Computed values

pilsenite (Bi4Te3), Pb substitutional on Bi (Pb_{Bi}) (6-fold site), 1 in 16 by MS0 (remark: doubtful: it includes the strain energy of another functional's geometry) => substitution energy -0.31 eV
orthorhombic Zn2NBr in Pna21, (100) surface plane, 9.3 Å film by vdW-DF-cx => electron affinity 3.87 eV
La2Pd4Zn3In in P-4m2, neutral La-on-Pd antisite (site 2 of 3), 30-atom cell, from the pure elements by r2SCAN (remark: doubtful: the cell's symmetry or starting geometry may have kept it from a lower structure) => formation energy 2.06 eV
Si4GeSn3 in R3 by PBEsol => density of states within about 0.4 eV of the Fermi level 0.318 states/eV per atom
hexagonal Nb3GaC2 in P63/mmc, Zn substitutional on Ga (Zn_{Ga}), 1 in 8 by BEEF-vdW => density of states within about 0.4 eV of the Fermi level 0.323 states/eV per atom
rhombohedral MgY4Zn2Al in R-3m, (10-10) surface plane, 5.9 Å film by HSE06 => computed band gap 0.00 eV
orthorhombic NbWMo4 in Cmm2, (100) surface plane, 6.3 Å film by HSE06 => work function 3.79 eV
orthorhombic YSc2N3 in Pmmn, (100) surface plane, 6.5 Å film by BEEF-vdW (remark: doubtful: it includes the strain energy of another functional's geometry) => surface energy 2.24 J/m2
cubic Rh7Pd in Fm-3m, Au substitutional on Pd (Au_{Pd}), 1 in 4 by vdW-DF-cx => density of states within about 0.4 eV of the Fermi level 1.567 states/eV per atom
trigonal Zr2TiCN2 in P3m1, Hf substitutional on Zr (Hf_{Zr}) (next to 3 C and 3 N), 1 in 8 by PBEsol => density of states within about 0.4 eV of the Fermi level 0.321 states/eV per atom
orthorhombic ScAlTa2O8 in Cmmm by r2SCAN => volume 11.1 Å³/atom
Ga3AlP2As2 in Amm2, In substituting for Al, 1 in 4 by HSE06 => computed widest gap near the Fermi level 1.888 eV, computed gap between filled and empty levels 1.888 eV
monoclinic Ti2VSe6 in C2/m by r2SCAN+D3(BJ) => density of states within about 0.2 eV of the Fermi level 0.385 states/eV per atom, spin polarisation near the Fermi level 66.37 %, largest spin moment on one atom 1.467 μB
Ti3C2Si in P63/mmc, La substituting for Ti (6-fold site), 16.7% La by r2SCAN => density of states within about 0.4 eV of the Fermi level 0.256 states/eV per atom
Mn3Ga2Al2, (100) slab, about 8 Å thick (on the ordered crystal's own axes) by LDA => work function 4.48 eV
tetragonal CaScSn6 in P4/mmm by r2SCAN => density of states within about 0.4 eV of the Fermi level 0.426 states/eV per atom
Au3CuIn in P21/c, (001) surface, 12.5 Å film by HSE06 (remark: doubtful) => density of states within about 0.2 eV of the Fermi level 0.223 states/eV per atom
monoclinic Zr2FeSi2 in C2/m by r2SCAN => density of states within about 0.4 eV of the Fermi level 0.551 states/eV per atom
orthorhombic GdNi2Pd2In in Imm2 by SevenNet-0 (machine-learned potential) => shear modulus (Hill average) 31.20 GPa, Young's modulus (Hill average) 86.27 GPa, highest zone-centre vibration of the computed cell 253.8 cm⁻¹, Poisson's ratio (Hill average) 0.382, longitudinal speed of sound in a polycrystal 4.039 km/s, transverse speed of sound in a polycrystal 1.763 km/s
Ni3Ge, (100) film, about 9 Å thick by PBEsol => work function 4.86 eV
L12 Pt3Ag in Pm-3m by HSE06 => density of states within about 0.4 eV of the Fermi level 0.671 states/eV per atom
orthorhombic YSc6GaN8 in Pmm2 by SCAN0 => computed widest gap near the Fermi level 2.225 eV, computed gap between filled and empty levels 2.225 eV
rhombohedral LiLa2TaO6 in R-3 by BLYP (remark: doubtful) => mean electron effective mass 2.29 m_e
orthorhombic Mo2Si3C5 in Imm2, (010) surface plane, 22.9 Å film by HSE06 (remark: doubtful: it includes the strain energy of another functional's geometry) => surface energy 1.69 J/m2
monoclinic Sc3Hf2ZrN6 in C2/m by HSE06 (remark: doubtful: it includes the strain energy of another functional's geometry) => formation energy -2.00 eV/atom
MoSSe, P substituting for S in a sheet, 1 in 12 by r2SCAN+D3(BJ)-ATM => substitution energy 2.02 eV
tetragonal Cr4Ru in I4/m, (100) surface plane, 12.8 Å film by rev-vdW-DF2 (remark: doubtful: it includes the strain energy of another functional's geometry) => surface energy 3.26 J/m2
MgNi4Ga3 in R-3m by LDA => density of states within about 0.4 eV of the Fermi level 0.479 states/eV per atom
trigonal H6Cu3ZnO6Cl2 in P-3m1, neutral H monovacancy (V_{H}), 36-atom cell by r2SCAN => net spin moment of the cell 5 μB, largest spin moment on one atom 0.705 μB
rhombohedral CdZn6Se7 in R3m, neutral Cd on the Zn site (Cd_{Zn}) (site 3 of 6), 42-atom cell, from the pure elements by PBEsol => formation energy 0.26 eV
Ir2CoNi, (100) film, about 7 Å thick, with Pt for the outermost Co by r2SCAN => density of states within about 0.2 eV of the Fermi level 1.201 states/eV per atom, spin polarisation near the Fermi level -20.69 %, largest spin moment on one atom 1.901 μB
cubic MgSc3O in Pm-3m, neutral Mg on the Sc site (Mg_{Sc}), 40-atom cell by r2SCAN => density of states within about 0.4 eV of the Fermi level 0.626 states/eV per atom